Calculated properties

Calculations on the reaction [C2H3O2]* + Mo(NtBu)2(NMe2)2 → NMe2* + [C2H3O2]Mo(NtBu)2(NMe2) (Mo(NtBu)2(NMe2)2 = bis(tert-butylimido)bis(dimethylamido)molybdenum) at a full inhibitor layer of acetic acid (bound by AcOH + OH* → C2H3O2* + H2O; 3.4 per nm²) on amorphous SiO2 with 4.1×10¹⁴ OH/cm² (1.45 nm² cell, gas at 10 Pa) with transition-state theory on HSE06-D3(BJ)//r²SCAN+rVV10 (remark: not checked against measurements; from a constrained structure, not a true saddle; one patch of a glass that a learned potential made; the slab has a lower form; with estimated vibrations) yield a decadic logarithm of the rate coefficient in s⁻¹ for reaction out of the adsorbed state at 250 °C of -2.4.

With transition-state theory on HSE06-D3(BJ)//r²SCAN+rVV10, we obtain for the reaction [C4H11N]* + MoCl5 → [C4H11N]·MoCl5 at a full inhibitor layer of butylamine (bound by BuNH2 → C4H11N*; 1.7 per nm²), less one molecule per cell, on a-Si3N4 with 4.3 NH2/nm² and 4.3 NH/nm² (1.16 nm² cell, gas at 10 Pa) (remark: not checked against measurements; its edge-sharing tetrahedra may be unusually reactive; its electronic state is in doubt; one patch of a glass that a learned potential made; the slab has a lower form; with estimated vibrations) a decadic logarithm of the rate coefficient in s⁻¹ for reaction out of the adsorbed state at 400 °C of -5.4.